compound; space group; case; method; remark; result
dipalladium silicide; P-62m; boron trapped by the palladium vacancy, the lowest of the inequivalent Pd sites, B next to 2 Si and 4 Pd, including the vacancy's formation, B taken from α-rhombohedral B, removed Pd referred to the pure element; r2SCAN meta-GGA; "not checked against measurements; a site further from the vacancy may bind it more"; solution energy E_sol excluding zero-point energy 2.62 eV
Ru2Al3; I4/mmm; boron trapped by the ruthenium vacancy, B next to 4 Ru and 1 Al, one Al atom moved from its own site to a site of Ru, including the vacancy's formation, B taken from α-rhombohedral B, removed Ru referred to the pure element; PBEsol on rescaled r2SCAN geometries; not checked against measurements; solution energy E_sol excluding zero-point energy 2.10 eV
Nb4N3; I4/mmm; In at an interstitial site; optB86b-vdW on r2SCAN geometries; not checked against measurements; heat of solution of In from bulk indium 7.30 eV
IrO2; P42/mnm; Si on Ir's site, rich limits set by the pure elements or spontaneous vacancies, ignoring other compounds; RPBE on r2SCAN geometries; not checked against measurements; "dissolution energy of Si from bulk Si (Ir-rich) -4.22 eV; dissolution energy of Si from bulk Si (O-rich) -6.04 eV"